Simulation summary

HfF4(-111), ligand transfer F* + SiCl2(CH3)2 → Cl* + SiFCl(CH3)2, which hands Cl to a top Hf atom (originally bonded to 6 F), 1.78 nm² cell by ωB97M-V//r²SCAN+rVV10 (remark: r2SCAN+rVV10 missed its lab check on barriers; a more strongly bound state lies off this path) => overall barrier (largest rise from any state to a later one, desorption included) 0.49 eV
N on O's site near the interface of Al2O3 on Al0.25Ga0.75N(0001), 1.0 Å into the amorphous Al2O3 from interface 1, the Ga face, (0001), of Al0.25Ga0.75N against Al2O3, at a site bonded to 2 Al + 1 Ga by r²SCAN (remark: one site in one model; shallow levels aren't counted; a nearby site is lower; a lower state of another sort isn't counted; includes a wider rearrangement of the stack) => stable charge with the Fermi level at the VBM of Al0.25Ga0.75N 3 e, stable charge with the Fermi level at the CBM of Al0.25Ga0.75N -1 e
clean p(2×2)-reconstructed Si₀.₅Ge₀.₅(100) surface with asymmetric dimers, surface Si atom (bonded to 3 Ge, and to Cl of the adsorbate; 0.5 Å below the adsorbate-free surface's top heavy atom) beside reacted BCl3 (split into BCl2 (on Ge) and Cl (on Si)), surface coverage 0.82 nm⁻² by HSE06 ΔSCF on r²SCAN+rVV10 geometries (remark: its lab check passed, but had no case like this; one random arrangement of the alloy; other products may be lower) => core-level Si 2p3/2 binding energy (from the vacuum level of the adsorbate-free surface, calibrated to one measured line) 105.04 eV, core-level Si 2p3/2 binding-energy shift (relative to the substrate's own line) 0.82 eV
clean Si0.75Ge0.25(001)-2×1, band of the wag of AsH2 bonded to Si (one mode per cell) at the reacting site after the step AsH3(g) → AsH2* + H* (at the two atoms of one dimer (bare Si and bare Si)), 2.4 nm² cell by PBEsol (remark: the product may have lower forms) => harmonic wavenumber 562 cm-1
diamond-cubic Ge, substitutional Ta impurity, at the measured lattice, charge -1, spin 1, about Td symmetry, nucleus: Ge with 3 Ge at 2.44 Å and 1 Ta at 2.52 Å, 2.52 Å from the atom with the most spin, mean of 4 alike by r²SCAN on HSE06 geometries (remark: the isotropic part lacks core polarization) => isotropic ⁷³Ge hyperfine coupling a 12.7 MHz, axial ⁷³Ge hyperfine coupling b (A∥ = a + 2b) 0.31 MHz
breakdown of HCOOH* into HCO* and OH* on an Ru(0001) surface carrying a preadsorbed O layer of 9.8 atoms per nm², 1.02 nm² surface supercell by RPBE//rev-vdW-DF2 (remark: the barrier may be too high, as the path starts above the reactants' lowest state; the layer rearranges into a higher form than its reference, and a lower one may exist) => activation barrier from the adsorbed reactant 1.20 eV, reverse activation barrier from the separately adsorbed products 0.17 eV, energy of the transition state less that on the clean surface, both relative to the gas 0.71 eV
gas-phase abstraction Rh(MeCp)(chd) + Cl → Rh(cyclo[C(CH2)CHCHCHCH])(chd) + HCl, chd: 1,3-cyclohexadiene by ωB97X-D3(BJ) => C-H distance (reacting bond in the first reactant) 1.10 Å, C-H Mayer bond order (reacting bond in the first reactant) 0.96, Hirshfeld charge on the Rh in the first reactant 0.33 e, Hirshfeld charge on the C at the reaction site in the first reactant -0.11 e
Sb on Ni's site in amorphous Ni60Nb40, mean over sites by PBEsol on r²SCAN geometries (remark: not checked against measurements; a learned potential made the glass; only 2 sites gave a value; sites were chosen for an easy hop of the host's atom) => binding energy to a neighbouring Ni vacancy (positive if they attract) 0.46 eV, barrier to hop into a neighbouring Ni vacancy 0.12 eV
h-BN, O-O pair (O_N–O_N), at the measured lattice, charge -1, spin 1/2, about C1 symmetry, nucleus: B with 1 O at 1.41 Å, 1 N at 1.58 Å and 1 B at 1.63 Å, with the most spin by r²SCAN on HSE06 geometries => net spin on the atom (in its Voronoi cell) 0.295 electrons
gas-phase reaction AlBr3(py) → AlBr3 + pyridine, py: pyridine by a collision-limit estimate on r²SCAN-D4//PBE0-D3(BJ) (remark: not checked against measurements) => log10 of an upper bound on the high-pressure rate constant in s⁻¹ (200 °C) 0.4
amorphous In-Zn mixed oxide with a molar In-to-Zn ratio of 1:5, O atom (bonded to 4 Zn; 3.90 Å from the defect) at interstitial H (charge +1; as a hydroxyl; nearest metals Zn at 2.3 Å, Zn at 2.4 Å, Zn at 2.5 Å, Zn at 2.5 Å and Zn at 2.8 Å) by LAK on r²SCAN geometries (remark: such values missed their lab check; a learned potential made the glass) => quadrupole coupling C_Q of ¹⁷O -2.01 MHz
gaseous SbCl3(NMe3), name: trichloro(trimethylamine)antimony by ωB97X-D3(BJ) => shortest Sb-Cl distance (center to ligand) 2.339 Å, longest Sb-Cl distance (center to ligand) 2.378 Å, Sb-N distance 2.599 Å, smallest Cl-Sb-Cl angle 92 degrees, largest Cl-Sb-Cl angle 99 degrees, smallest Cl-Sb-N angle 82 degrees